S₃Ti₂ in P-31c, no. 163 by r2SCAN => volume-normalised absorption cross-section of a small spherical particle in water over 400–700 nm 17 μm²/μm³, volume-normalised absorption cross-section of a small spherical particle in water over 700–1350 nm 11 μm²/μm³
Ga₂InZn₆ in P4/mmm, no. 123 by r2SCAN => volume-normalised absorption cross-section of a small spherical particle in water over 400–700 nm 6.4 μm²/μm³, volume-normalised absorption cross-section of a small spherical particle in water over 700–1350 nm 1.2 μm²/μm³
Al₃MgPd₄Sr₂ in P-4m2, no. 115 by r2SCAN => volume-normalised absorption cross-section of a small spherical particle in water over 400–700 nm 38 μm²/μm³, volume-normalised absorption cross-section of a small spherical particle in water over 700–1350 nm 3.7 μm²/μm³
InMgSr₄ in P4/mmm, no. 123 by r2SCAN => volume-normalised absorption cross-section of a small spherical particle in water over 400–700 nm 46 μm²/μm³, volume-normalised absorption cross-section of a small spherical particle in water over 700–1350 nm 6.6 μm²/μm³